* amorphous indium zinc oxide with an atomic In:Zn ratio of 1:3, In atom (bonded to 5 O at 2.06 to 2.16 Å), no defects, quench #4: LAK on r2SCAN geometries (remark: such values missed their lab check, which had only other elements; a learned potential made the glass) ¹¹⁵In quadrupolar coupling constant C_Q 249 MHz
* a-InGaZnO4, O atom (bonded to 2 In and 1 Ga; 3.11 Å from the defect) at an O vacancy holding one H (charge +1; as H on metal; the missing O was bonded to 1 In, 1 Ga and 2 Zn; nearest metals Ga at 2.0 Å, Zn at 2.2 Å, Zn at 2.4 Å, In at 3.0 Å and Ga at 3.1 Å): HSE06 on r2SCAN geometries (remark: such values missed their lab check; a learned potential made the glass) NQCC C_Q for ¹⁷O 4.32 MHz
* diamond cubic silicon in Fd-3m, Zn on a lattice site, charge 0, spin 1, about C3v symmetry, nucleus: Si with 4 Si at 2.33 to 2.36 Å, 3.95 Å from the atom with the most spin, mean of 3 alike: DD-PBE0 on HSE06 geometries (remark: the ground state is unsure; sensitive to the k-mesh) local spin population from Voronoi analysis 0.012 electrons
* bare Ru(0001), reaction MoCl5 → MoCl4* + Cl* at a full inhibitor layer of ethanol (bound by EtOH → C2H5O* + ½ H2; 5.7 per nm²), less one molecule per cell,, 1.57 nm² cell, gas at 10 Pa: transition-state theory on optB88-vdW//r2SCAN+rVV10 (remark: not checked against measurements; an unconfirmed saddle; the inhibitors move aside, over an unknown barrier; with estimated vibrations) Arrhenius activation energy of the reaction from the adsorbed state at 400 °C 0.60 eV, log10 of the forward rate constant from the adsorbed state (s⁻¹) at 400 °C 8.7, log10 k_r (reverse reaction, k_r in s⁻¹) at 400 °C 12.5, log10 of the site-normalized forward reaction rate in s⁻¹ at 400 °C, treating the reaction as irreversible 4.1
* TiN(111) bearing a full monolayer of O on the next N sites, one third of them capped with H, vs. amorphous SiO2 at 4.1 OH/nm², initial uptake of Mo(CO)6 with no inhibitor, precursor gas at 10 Pa: transition-state theory on rev-vdW-DF2//r2SCAN+rVV10 (no better than guessing on published processes) (remark: this method missed its lab check on sticking probabilities; first steps on ideal surfaces, not a film's selectivity; one patch of a glass that a learned potential made; the slab has a lower form; this approach missed its lab check on selectivity; uptake on oxidised TiN may be too low) orders of magnitude in uptake-rate ratio, oxidized TiN over SiO2, at 150 °C -4.0, orders of magnitude in uptake-rate ratio, oxidized TiN over SiO2, at 250 °C -3.1, orders of magnitude in uptake-rate ratio, oxidized TiN over SiO2, at 350 °C -2.5
* non-crystalline In–Ga–Zn oxide with [In]:[Ga]:[Zn] = 1:1:2, O atom (of a hydroxyl; neighbours Ga at 1.91 Å (which has 4 O), Zn at 2.00 Å (4 O); H at 0.968 Å; 0.97 Å from the defect) at interstitial H (charge +1; as a hydroxyl; nearest metals Ga at 2.4 Å, Zn at 2.5 Å, Ga at 3.2 Å, In at 3.3 Å and In at 3.6 Å): r2SCAN (remark: such values missed their lab check; a learned potential made the glass; the sign means little, as η is near 1) NQCC C_Q for ¹⁷O 6.51 MHz, quadrupolar asymmetry 0.97
* bare TiN(100), inhibitor layer of butyl(dimethylamino)dimethylsilane (bound by SiMe2(nBu)(NMe2) → SiC8H20N* + ½ H2), 1.78 nm² cell: rev-vdW-DF2//r2SCAN+rVV10 (remark: r2SCAN+rVV10 missed its lab check on layers' densities and losses; this layer may not form) ΔE_rxn per added molecule, 0 → 0.6 nm⁻² -0.94 eV, ΔE_rxn per added molecule, 0.6 → 1.1 nm⁻² -1.08 eV, ΔE_rxn per added molecule, 1.1 → 1.7 nm⁻² -0.62 eV, ΔE_rxn per added molecule, 1.7 → 2.2 nm⁻² -0.35 eV
* Ti(0001) with a terrace Cl coverage of 0.8 nm⁻², etch step *TiCl + *Cl → TiCl2(g) (the Ti is an adatom, and takes Cl from the terrace), 1.19 nm² slab cell: transition-state theory on RPBE//r2SCAN+rVV10 (remark: not checked against measurements; its electronic state is in doubt; r2SCAN+rVV10's magnetism here may be an artefact; the products lie above the transition state; the saddle may be that of another motion) log10(k/s⁻¹) for barrier crossing at 25 °C 9.5, log10(k/s⁻¹) for barrier crossing at 250 °C 10.9, log10(k/s⁻¹) for barrier crossing at 600 °C 11.6
* Hf in place of one Al atom in the top plane of the Al(111) surface: RPBE on rescaled rev-vdW-DF2 geometries (remark: the same calculation in rev-vdW-DF2 missed its lab check on pure metals) ΔE_sub (Hf from Hf(s), Al to Al(s)) -0.55 eV, E_seg (vs. equivalent site 4.7 Å deep, negative when this site is preferred) 0.52 eV
* 4H-silicon carbide, interstitial B, N↑ − N↓ equivalent to 0 μB at q = +1 and 1 μB at q = 0, higher-lying local minimum at q = +1: DD-r2SCAN (remark: one charge is never the lowest (negative U); such values missed their lab check) vertical PL energy, conduction band electron captured by the defect at q = +1 0.93 eV, optical ionization energy (vertical) for electron detrapping from charge 0 1.92 eV, vertical emission energy for radiative capture of a hole by the defect in charge state 0 1.58 eV, optical ionization energy (vertical) for hole detrapping from charge +1 2.57 eV
* monoclinic ZrO2 (P21/c) alloyed with Y and Ta at 12.5% and 12.5% of the metal sites, respectively, zero stress, one Zr24Y4Ta4O64 special quasirandom structure (SQS): HSE06 on r2SCAN+rVV10 geometries (remark: not checked against measurements) shift of the highest occupied level from its position in the polar Pca2_1 phase, using anion alignment -0.03 eV, conduction-band-minimum shift from the polar Pca21 phase's value, anion-aligned -0.24 eV
* bare W(110), reaction Mo(cht)(CO)3 → C10H7MoO3* + H* (by C-H scission; Mo(cht)(CO)3 = tricarbonyl(cycloheptatriene)molybdenum) at a full inhibitor layer of acetylacetone (enol) (bound by Hacac → C5H7O2* + ½ H2; 2.7 per nm²), 1.48 nm² cell: r2SCAN+rVV10 (remark: not checked against measurements) E_TS − E(separated reactants) 2.28 eV, E_TS − E_IS, with the adsorbed state as initial state (IS) 2.94 eV, shift of the transition-state energy by the inhibitor, inhibited less uninhibited surface, each at its best site 8.40 eV
* gaseous Zn(acac)2(NMe3), acac: acetylacetonato: PBE0-D3(BJ) μ 2.51 D, E(HOMO) -6.15 eV, computed E_gap (HOMO-LUMO) 5.34 eV, ZPE correction to the electronic energy 913.9 kJ mol⁻¹, standard-state entropy at 298 K 698 J/(mol K), harmonic frequency of the strongest IR band 1660 cm⁻¹
* amorphous SiO2 film surface with an areal OH density of 4.1/nm², 1,3-diisopropylimidazol-2-ylidene adsorbed, in-plane cell area 1.45 nm²: ωB97M-V//r2SCAN+rVV10 (remark: not checked against measurements; one patch of a glass that a learned potential made; the slab has a lower form) energy of molecular adsorption, with negative values meaning bound -1.66 eV
* F-loss channel forming TaF⁻ in DEA to gaseous TaF2: r2SCAN-D4//ωB97X-D3(BJ) (remark: not checked against measurements; a ground state's spin is unsure) thermochemical onset at 0 K 6.18 eV
* monoclinic (P21/c) ZrO2 with Gd on 6.25% of the cation sites and F on 3.12% of the anion sites, stress-free, one quasi-random Zr30Gd2O62F2 cell: r2SCAN+rVV10 (remark: not checked against measurements) pseudocubic lattice parameter, shortest axis 5.160 Å, middle pseudocubic lattice parameter 5.244 Å, longest pseudocubic lattice parameter 5.321 Å